Simulation summary

Compound, Case, Functional, Remark, Result
amorphous In-Ga-Zn-O (In:Ga:Zn = 10:1:1), "O atom (bonded to 4 In; 3.02 Å from the defect) (the higher in coupling of 2 such) at an O vacancy (charge +2; the missing O was bonded to 4 In; nearest metals In at 2.1 Å, In at 2.3 Å, In at 2.7 Å, In at 2.9 Å and In at 3.2 Å)", LAK on r²SCAN geometries, such values missed their lab check; a learned potential made the glass, ¹⁷O quadrupolar coupling constant C_Q 3.09 MHz
a-InGaZnO4 at a low density of 5.24 g/cm³, "O atom (bonded to 2 Ga and 1 Zn; 3.53 Å from the defect) at interstitial H (charge -1; as a hydroxyl; nearest metals Ga at 2.3 Å, Zn at 2.6 Å, Ga at 2.7 Å, Ga at 3.0 Å and In at 3.6 Å)", DFT (r2SCAN), "such values missed their lab check; a learned potential made the glass; metals trap two of the electrons, and in HSE06 such forms are almost never as stable as charge +1", ¹⁷O quadrupolar coupling constant C_Q 5.26 MHz; η (EFG) 0.87
amorphous In-Ga-Zn-O (In:Ga:Zn = 2:1:3), "O atom (bonded to 2 In and 2 Zn; 2.65 Å from the defect) at an O vacancy holding one H (charge -1; as H on metal; the missing O was bonded to 1 In, 1 Ga and 2 Zn; nearest metals In at 1.9 Å, Ga at 1.9 Å, Zn at 2.4 Å, Zn at 2.4 Å and Zn at 3.4 Å)", HSE06 on r²SCAN geometries, "such values missed their lab check; a learned potential made the glass; it may ionize in a larger cell; metals trap two of the electrons, and in HSE06 such forms are almost never as stable as charge +1", ¹⁷O quadrupolar coupling constant C_Q 2.63 MHz
amorphous In-Ga-Zn-O (In:Ga:Zn = 4:2:3), "O atom (bonded to 3 In and 1 Zn; 2.86 Å from the defect) at interstitial H (charge -1; as a hydroxyl; nearest metals Zn at 2.4 Å, Zn at 2.6 Å, Ga at 2.7 Å, In at 2.8 Å and In at 2.8 Å)", DFT (r2SCAN), "such values missed their lab check; a learned potential made the glass; metals trap two of the electrons, and in HSE06 such forms are almost never as stable as charge +1", ¹⁷O quadrupolar coupling constant C_Q 2.43 MHz; η (EFG) 0.73